DFT results

Formula	Symmetry	System	Method	Remark	Result
tetragonal AcZnAsO (101)	#129	7.6-Å-thick slab	HSE06	-	calculated E_gap 1.46 eV
orthorhombic PtPdSi	#62	Au incorporated on the Pd sublattice, site fraction 1/8	AM05	doubtful: it includes the strain energy of another functional's geometry	ΔE_sub 1.20 eV
monoclinic Mo2SeTe3	#8	2D sheet, 1 monolayer	rSCAN	doubtful	valence band maximum below the vacuum level 5.34 eV
Zr4NiCu	P4/mcc	-	LDA	-	mean density of states in a window of roughly ±0.4 eV centred on E_F 1.223 states/eV per atom
trigonal ZrNb3Al2C2	#156	N incorporated on the C sublattice (next to 3 Nb and 3 Zr), site fraction 1/8	r²SCAN+D3(BJ)	-	ΔE_sub -1.43 eV
AuCu2Zn	Pmmm	Ag substituting for Cu, 1 in 16	MACE-MPA-0 (machine-learned potential)	-	ΔE_sub 0.27 eV
ε-FeSi	P213	W substituting for Fe, 1 in 16	LDA	doubtful: the moment doesn't fit the electron count, so bands are partly filled on this k-mesh	total magnetization of the cell 2.568 Bohr magnetons; largest local magnetic moment (spin contribution) 0.391 Bohr magnetons
Yb7Au3	P63mc	Ca substituting for Yb (site 1 of 3), 1 in 28	N12	-	ΔE_sub 0.31 eV
orthorhombic SrMg2Ag (001)	#63	8.4-Å-thick slab	r²SCAN	-	surface formation energy 0.79 J/m2
orthorhombic InGa2P2Sb	#44	-	r²SCAN	-	cell volume per atom 24.7 Å^3/atom
tetragonal LiNi2P2	#139	neutral Ni monovacancy, 25-site supercell	MS-PBEl	-	mean density of states in a window of roughly ±0.4 eV centred on E_F 0.497 states/eV per atom
hexagonal NbNi2 (10-10)	#194	12.3-Å-thick slab	LDA	-	calculated E_gap 0.00 eV